Calculated properties

An O atom (neighbours Zn at 2.04 Å (which has 5 O), In at 2.07 Å (4 O), In at 2.12 Å (5 O), Zn at 2.14 Å (5 O); 2.73 Å from the defect) at an O vacancy (charge 0; the missing O was bonded to 2 In and 1 Zn; nearest metals In at 1.7 Å, In at 2.2 Å, Zn at 2.4 Å, In at 3.0 Å and In at 3.1 Å) in a-In–Ga–Zn–O with cation ratio In:Ga:Zn = 2:1:3 was studied in r2SCAN ΔSCF (remark: not checked against measurements; a learned potential made the glass), where its ΔBE(O 1s) relative to the O mean in the defect-free film equals -0.15 eV.